First-principles data

With r2SCAN+D3(BJ), we obtain for Ag4SeF2 [P2_1/m] (remark: doubtful: it includes the strain energy of another functional's geometry) an energy relative to the I4/mmm structure of -125.5 meV/atom.
Calculations on Ca4As2HBr [R-3m] with PET-OMat-S+D3(BJ) (machine-learned potential) yield a volume of 24.1 Å³ per atom.
With r2SCAN+SOC, we obtain for Y3Mg4Al2 [C2/m] a formation energy of -0.24 eV per atom.
Calculations on HfPd2In [P4/mmm] with HSEsol+SOC yield a density of states within about 0.2 eV of the Fermi level of 0.337 states/eV per atom and a mean Fermi velocity of 5.435 10⁵ m/s.
Calculations on ordered Cs0.5Rb1.5Cd2OS2 [P1] with r²SCAN yield a formation energy of -1.19 eV per atom.
Calculations on ErAuAg [I4mm] with PBEsol+SOC yield a net magnetic moment of 0.80 μB per atom.
Calculations on Cd6SnSiNF [F-43m] with LDA yield a volume of 18.8 Å³ per atom.
Calculations on SrCa2MoN4 [Pmn2_1] (under 8 GPa pressure) with DD-r2SCANH yield a theoretical band gap of 3.92 eV.